Computed values

With r2SCAN+D3(BJ), we obtain for a tantalum dopant on a niobium site in NbReS4 (P-1) (on 1 of 6 sublattice sites) (remark: doubtful: the cells may differ in a second way, such as a distortion that only some of them made, so their differences needn't come from the stated change) a density of electronic states g(E) within roughly 0.4 eV on either side of the Fermi level of 0.292 states/eV per atom.

Calculations on the (10-10) surface of Hf2Pd3In (P-3m1) (8.0 Å film) with HSE yield a computed bandgap of 0.00 eV.

Calculations on Pt3Cu2Al3 (P4mm) with r²SCAN yield an a-axis lattice constant of 3.949 Å and a lattice constant c of 7.326 Å.

With PET-OMat-S (machine-learned potential), we obtain for the neutral argon interstitial in Ba3Ga2Si2 (Immm) (35-site supercell, all Δμ = 0 relative to the elemental phases) a defect formation enthalpy ΔHf of 1.22 eV.

Calculations on ZnSnPAs (I2_12_12_1) with GGA-PBEsol yield a B0 of 67 GPa.

With MACE-MPA-0 (machine-learned potential), we obtain for the neutral carbon interstitial in HfWMo2Si8 (Cmmm) (24-site supercell, all Δμ = 0 relative to the elemental phases) a defect formation enthalpy ΔHf of 3.04 eV.

With optPBE-vdW, we obtain for a neutral B-on-N antisite (next to 1 B) in GaAl6BN8 (F-43m) (32-atom cell, from the pure elements) (remark: doubtful: it includes the strain energy of another functional's geometry) a defect formation enthalpy ΔHf of 5.70 eV.

With HSEsol, we obtain for a bismuth dopant on a tin site (site 1 of 2) in Pd12AgSn3 (P4/mmm) (on 1 of 6 sublattice sites) a density of electronic states g(E) within roughly 0.4 eV on either side of the Fermi level of 0.442 states/eV per atom.

With PET-MAD-S 1.6 (machine-learned potential), we obtain for Zn2GaPN4 (I-4) a lowest ω_opt(Γ) (< 0 if imaginary) of 176.4 cm⁻¹.

With r²SCAN, we obtain for BeCu2GeSe4 (I-42m) an a-axis lattice constant of 5.383 Å and a lattice constant c of 11.21 Å.

Calculations on LiYF4 (I4_1/a) with BEEF-vdW yield a computed bandgap of 8.33 eV. In experiments on it, the band gap is 10.0 eV (scheelite).

Calculations on VSnS4 (P2_1/c) with BLYP yield a density of electronic states g(E) within roughly 0.4 eV on either side of the Fermi level of 0.459 states/eV per atom, an electron spin polarization in an energy window around EF of 31.51 % and a largest atomic spin magnetic moment of 1.357 Bohr magnetons.